{"compound": "Ti2Al0.75Sn0.25C", "space_group": "P6_3/mmc", "system": "random-alloy phase", "method": "r²SCAN", "mean nearest neighbour distances (Ti–Al) [Å]": 2.90, "mean nearest neighbour distances (Ti–Sn) [Å]": 2.92, "mean nearest neighbour distances (Al–Al) [Å]": 3.04, "mean nearest neighbour distances (Al–Sn) [Å]": 3.11, "mean nearest neighbour distances (Sn–Sn) [Å]": 3.20}
{"compound": "Hf0.733Ti0.267N", "space_group": "Fm-3m", "system": "random-alloy phase", "method": "r²SCAN", "mean nearest neighbour distances (Hf–N) [Å]": 2.24, "mean nearest neighbour distances (Ti–N) [Å]": 2.22}